Calculated properties

TASK run on O vacancy with added H near the amorphous ZrO2/amorphous Al2O3 interface, 5.4 Å into the amorphous ZrO2 from interface 1 (remark: one site in one model; a metastable level in HSE06; the glass itself may hold the carrier; includes a wider rearrangement of the stack; its depth differs with its charge; the same calculation in HSE06 missed its lab check) finished: transition level above valence band of amorphous ZrO2 (+1/0) = 4.09 eV, transition level above valence band of amorphous ZrO2 (0/-1) = 3.83 eV